gaseous Rh(CO)(NMe3), name: carbonyl(trimethylamine)rhodium by ωB97M-V//ωB97X-D3(BJ) (remark: not checked against measurements; a ground state's spin is unsure) => adiabatic ionisation energy 6.49 eV
gaseous CH2OH, name: hydroxymethyl radical by ωB97M-V//ωB97X-D3(BJ) => adiabatic ionisation energy 7.48 eV
gaseous AsCl2(OtBu), name: (tert-butoxy)dichloroarsine by ωB97M-V//ωB97X-D3(BJ) (remark: not checked against measurements; the ion is at best metastable) => adiabatic ionisation energy 9.54 eV
gaseous CoF(CO)2, name: dicarbonylfluorocobalt by CCSD(T)//ωB97X-D3(BJ) (remark: not checked against measurements; a large triples correction) => adiabatic ionisation energy 8.49 eV
gaseous Si(O)H2, name: dihydridooxosilicon by B2GP-PLYP-D3(BJ)//ωB97X-D3(BJ) (remark: the ion is at best metastable) => adiabatic ionisation energy 10.54 eV
gaseous Hf(OEt), name: ethoxohafnium by CCSD(T)//ωB97X-D3(BJ) (remark: not checked against measurements; spin-contaminated) => adiabatic ionisation energy 6.05 eV
gaseous AlH2(NCMe), name: (acetonitrile)dihydridoaluminium by ωB97M-V//ωB97X-D3(BJ) (remark: not checked against measurements) => adiabatic ionisation energy 5.38 eV
gaseous AlF2(NHMe2), name: (dimethylamine)difluoroaluminium by ωB97M-V//ωB97X-D3(BJ) (remark: not checked against measurements) => adiabatic ionisation energy 5.86 eV
gaseous Fe(CO)2(NH3), name: amminedicarbonyliron by ωB97M-V//ωB97X-D3(BJ) (remark: not checked against measurements; spin-contaminated) => adiabatic ionisation energy 5.66 eV
gaseous SiMe(NHtBu), name: (tert-butylamido)(methyl)silicon by ωB97M-V//ωB97X-D3(BJ) (remark: not checked against measurements) => adiabatic ionisation energy 7.52 eV
gaseous MoCp2Me, name: bis(cyclopentadienyl)(methyl)molybdenum by ωB97M-V//ωB97X-D3(BJ) (remark: not checked against measurements; a ground state's spin is unsure) => adiabatic ionisation energy 5.86 eV
gaseous (CH3)2CHNNN by ωB97M-V//ωB97X-D3(BJ) (remark: not checked against measurements) => adiabatic ionisation energy 9.30 eV